Computed values

triclinic ZnVF6 (space group P-1, triclinic) | HSE06 hybrid DFT | theoretical direct gap E_g^dir 3.27 eV
tetragonal FrLiMgSe2 (space group I-4m2, tetragonal) | HSE06 hybrid DFT | theoretical direct gap E_g^dir 3.54 eV | theoretical band gap with SOC 3.36 eV | theoretical direct gap E_g,dir with spin-orbit coupling included 3.36 eV
triclinic C11H14Cl2N2Sn (space group P-1, triclinic) | HSE06 hybrid DFT | theoretical direct gap E_g^dir 3.71 eV | theoretical band gap with SOC 3.57 eV | theoretical direct gap E_g,dir with spin-orbit coupling included 3.71 eV
Sr2ScGaO5 (space group Ima2) | HSE06 hybrid DFT | theoretical direct gap E_g^dir 4.51 eV | theoretical band gap with SOC 4.51 eV
trigonal Li2IrCuH6 (space group P-3m1, trigonal) | HSE06 hybrid DFT | theoretical direct gap E_g^dir 2.91 eV | theoretical band gap with SOC 2.19 eV | theoretical direct gap E_g,dir with spin-orbit coupling included 2.94 eV
orthorhombic Rb2BeH4 (space group Pnma, orthorhombic) | HSE06 hybrid DFT | theoretical direct gap E_g^dir 5.82 eV | theoretical band gap with SOC 5.78 eV
triclinic C12H20CuN12Na2O18 (space group P-1, triclinic) | HSE06 hybrid DFT | theoretical direct gap E_g^dir 4.85 eV
rhombohedral ordered Ba2NI0.5Br0.5 (space group R-3m, rhombohedral) | HSE06 hybrid DFT | theoretical direct gap E_g^dir 1.92 eV | theoretical band gap with SOC 1.91 eV | theoretical direct gap E_g,dir with spin-orbit coupling included 1.91 eV